{"formula": "PuH2CP2O6", "sg": "C2/m", "xc": "r2SCAN+U", "V_zz at the C nucleus [×10²¹ V/m²]": 0.46, "asymmetry parameter η of the C EFG tensor": 0.68, "V_zz at the P nucleus [×10²¹ V/m²]": 2.79, "asymmetry parameter η of the P EFG tensor": 0.37}
{"formula": "LaY₂P₃", "sg": "#71", "xc": "DFT-r2SCAN", "V_zz at the La nucleus [×10²¹ V/m²]": -3.51, "asymmetry parameter η of the La EFG tensor": 0.18, "modulus of the lanthanum nuclear quadrupole coupling e²Qq/h [MHz]": 17.5, "maximum lanthanum nuclear quadrupole resonance (NQR) frequency [MHz]": 3.73, "V_zz at the Y nucleus [×10²¹ V/m²]": 1.58, "asymmetry parameter η of the Y EFG tensor": 0.04}
{"formula": "Sr2InSbS5", "sg": "Cmc21", "xc": "r2SCAN+rVV10", "V_zz at the In nucleus [×10²¹ V/m²]": 8.31, "asymmetry parameter η of the In EFG tensor": 0.68, "modulus of the indium nuclear quadrupole coupling e²Qq/h [MHz]": 155, "maximum indium nuclear quadrupole resonance (NQR) frequency [MHz]": 24.9, "V_zz at the Sb nucleus [×10²¹ V/m²]": -14.8, "asymmetry parameter η of the Sb EFG tensor": 0.05}
{"formula": "tetragonal silver monoxide", "xc": "DFT-r2SCAN", "V_zz at the O nucleus [×10²¹ V/m²]": -9.88, "asymmetry parameter η of the O EFG tensor": 0.43, "modulus of the oxygen nuclear quadrupole coupling e²Qq/h [MHz]": 6.11, "maximum oxygen nuclear quadrupole resonance (NQR) frequency [MHz]": 1.77}